DFT results

Crystal & Symmetry & System & Functional & Substitution energy E_sub [eV] \\
\hline
In2Pt & #225 & substitutional tungsten on the indium site, 1 out of 16 & DFT-PBEsol & 2.47 \\
Ag2Ga9Mg3 & #12 & substitutional copper on the silver site, 1 out of 4 & DFT-PBEsol & -0.10 \\
GeMo3Nb3Sn & #146 & substitutional indium on the tin site, 1 out of 4 & DFT-HSE06 & 0.74 \\
α-AgGaO2 & R-3m & Mo substituting for Ga, 1 in 7 & DFT-PBEsol & 1.75 \\